Computed values

With r2SCAN+rVV10, we obtain for N2 adsorbed on chlorinated rutile TiO2(110), with 2.6 terminal Cl and 2.6 bridging Cl per nm² (coverage 0.87 per nm², intact) a minimum N-Ti distance between adsorbate N and surface Ti of 2.46 Å and a largest N-N bond length change upon adsorption of 0.000 Å.